DFT results

Fe3Zn (I4/mmm, tetragonal) by PBEsol+DMFT → largest local d moment surviving at long times in the paramagnet 1.969 Bohr magnetons, largest instantaneous d-shell magnetic moment 2.391 Bohr magnetons
gamma-MoC (P-6m2, hexagonal) by PBEsol+DMFT → largest local d moment surviving at long times in the paramagnet 0.061 Bohr magnetons, largest instantaneous d-shell magnetic moment 1.705 Bohr magnetons, mass enhancement factor 1.062
tetragonal copper nitroprusside (FeCuC5N6O) by PBEsol+DMFT → largest local d moment surviving at long times in the paramagnet 0.740 Bohr magnetons, largest instantaneous d-shell magnetic moment 1.524 Bohr magnetons
Co3Fe (Pmmn, orthorhombic) by PBEsol+DMFT → largest local d moment surviving at long times in the paramagnet 1.446 Bohr magnetons, largest instantaneous d-shell magnetic moment 2.242 Bohr magnetons, mass enhancement factor 2.233
Mg2Mo3O8 (C2/m, monoclinic) by PBEsol+DMFT → largest local d moment surviving at long times in the paramagnet 0.251 Bohr magnetons, largest instantaneous d-shell magnetic moment 1.619 Bohr magnetons, mass enhancement factor 1.221
FePd4Ni4 (C2/m, monoclinic) by PBEsol+DMFT → largest local d moment surviving at long times in the paramagnet 2.893 Bohr magnetons, largest instantaneous d-shell magnetic moment 3.021 Bohr magnetons
VCu2Ge (I4/mmm, tetragonal), -2% uniaxial strain along [110] by PBEsol+DMFT → largest local d moment surviving at long times in the paramagnet 1.062 Bohr magnetons, largest instantaneous d-shell magnetic moment 2.167 Bohr magnetons, mass enhancement factor 1.917
antiperovskite Ti3AlN by PBEsol+DMFT → largest local d moment surviving at long times in the paramagnet 0.216 Bohr magnetons, largest instantaneous d-shell magnetic moment 1.607 Bohr magnetons, mass enhancement factor 1.250
ordered Zr0.5Ti0.5Co (Fm-3m, cubic), -1.6% biaxial strain in the (111) plane by PBEsol+DMFT → largest local d moment surviving at long times in the paramagnet 0.499 Bohr magnetons, largest instantaneous d-shell magnetic moment 1.621 Bohr magnetons, mass enhancement factor 1.722
CoIr2Si4 (C2/m, monoclinic), on the lattice of CoIr2Ge4 by PBEsol+DMFT → largest local d moment surviving at long times in the paramagnet 0.296 Bohr magnetons, largest instantaneous d-shell magnetic moment 1.385 Bohr magnetons, mass enhancement factor 1.385
FeCoPt (P6_3/mmc, hexagonal), at 1.5 GPa by PBEsol+DMFT → largest local d moment surviving at long times in the paramagnet 2.506 Bohr magnetons, largest instantaneous d-shell magnetic moment 2.750 Bohr magnetons
ordered MnAl0.5In0.5 (P4/mmm, tetragonal) by PBEsol+DMFT → largest local d moment surviving at long times in the paramagnet 3.187 Bohr magnetons, largest instantaneous d-shell magnetic moment 3.408 Bohr magnetons
BaPd2O3 (Cmmm, orthorhombic), on the lattice of BaCu2O3 by PBEsol+DMFT → largest local d moment surviving at long times in the paramagnet 0.028 Bohr magnetons, largest instantaneous d-shell magnetic moment 0.780 Bohr magnetons
SrNiSeO6 (P312, trigonal), on the lattice of SrNiTeO6 by PBEsol+DMFT → largest local d moment surviving at long times in the paramagnet 0.000 Bohr magnetons, largest instantaneous d-shell magnetic moment 1.196 Bohr magnetons
Ti4Mn3Pd (P4/mmm, tetragonal), -0.8% uniaxial strain along [110] by PBEsol+DMFT → largest local d moment surviving at long times in the paramagnet 0.650 Bohr magnetons, largest instantaneous d-shell magnetic moment 2.079 Bohr magnetons, mass enhancement factor 1.447
NbSeS (R-3m, rhombohedral) by PBEsol+DMFT → largest local d moment surviving at long times in the paramagnet 0.163 Bohr magnetons, largest instantaneous d-shell magnetic moment 1.708 Bohr magnetons, mass enhancement factor 1.112